amorphous SiO2 with 4.1 OH per nm², MoO2Cl2 adsorbed on a full inhibitor layer of HCOOH (bound by HCOOH + OH* → CHO2* + H2O; 4.1 per nm²), 1.45 nm² cell by transition-state theory on HSE06-D3(BJ)//r²SCAN+rVV10 (remark: not checked against measurements; one patch of a glass that a learned potential made; the slab has a lower form; with estimated vibrations) -> Arrhenius E_des for intact molecular desorption at 400 °C 0.85 eV, log10 of the first-order rate constant for molecular desorption in s⁻¹ at 250 °C 8.2, log10 of the first-order rate constant for molecular desorption in s⁻¹ at 400 °C 10.1, log10 of the first-order rate constant for molecular desorption in s⁻¹ at 550 °C 11.2
reaction Co(iPr-amd)* → Co* + iPr-amd* on Co/Si-terminated CoSi(100), iPr-amd: N,N'-diisopropylacetamidinate by rev-vdW-DF2 (remark: DFT didn't follow the whole path) -> Co–N distance in the transition state, breaking bond 2.79 angstrom, ν_imag of the transition state (magnitude, slab frozen) 86 cm-1, net Bader charge of the adsorbate at the transition state -0.43 e, zero-point energy contribution to the forward activation barrier -0.04 eV
amorphous HfO2 with 6.7 OH groups/nm², surface Hf atom (bonded to 7 O; 2.5 Å below the adsorbate-free surface's top heavy atom) beside intact adsorbed ZrCp(NMe2)3, coverage 0.84 per nm² by r²SCAN ΔSCF on r²SCAN+rVV10 geometries (remark: its lab check passed, but had no case like this; one small patch, and a learned potential made the glass; its calibration, in a metal, may not carry over; a bond of the surface opens; less sure for a transition metal in a compound) -> Hf 4f7/2 XPS binding energy referred to the vacuum level of the surface before adsorption and calibrated to a single measured peak 21.12 eV
the reaction Ni(Cp)* → Ni(cyclo[CCHCHCHCH])* + H* on Ni/Si-terminated NiSi(111) by harmonic transition-state theory on rev-vdW-DF2 (remark: this method missed its lab check on barriers; a much lower path may exist) -> log10(kf/s⁻¹) at 200 °C -2.7, log10(kf/s⁻¹) at 300 °C -0.2, log10(kf/s⁻¹) at 400 °C 1.7, base-10 logarithm of the per-site reverse rate constant in s⁻¹ at 300 °C and unit coverages -1.5
gas-phase ligand exchange Rh(C2H4)2(acac) + BH3 → RhH(C2H4)2 + BH2OC(CH3)(CHC(CH3)(O)), acac: acetylacetonate by PW6B95-D3(BJ)//ωB97X-D3(BJ) (remark: not checked against measurements) -> ΔHr(T = 298 K) -51.1 kJ/mol
cubic yttrium(III) oxide, V_Y, charge -2, spin 1/2, on the Y site with 6 O at a mean 2.28 Å, about C1 symmetry, nucleus: Y with 6 O at 2.20 to 2.37 Å, 2.29 Å from the atom with the most spin by r²SCAN on HSE06 geometries (remark: this charge is never the stable one; the isotropic part lacks core polarization) -> isotropic part of the ⁸⁹Y hyperfine tensor 7.75 MHz, ⁸⁹Y uniaxial hyperfine constant (A∥ − a_iso)/2 -0.17 MHz
(22-41) symmetric tilt boundary about the [1-100] axis in hexagonal close-packed Ru by r2SCAN -> distance from the centre of the largest interstitial void to the nearest atomic nucleus 2.04 angstrom
association complex formed by PtCl2(CO)2 and AlI3 in the gas phase before they exchange ligands to yield PtClI(CO)2 and AlClI2, singlet by PBE0-D3(BJ)//ωB97X-D3(BJ) (remark: not checked against measurements) -> H(298 K) − ΣH(free reactants, 298 K) -79.0 kJ/mol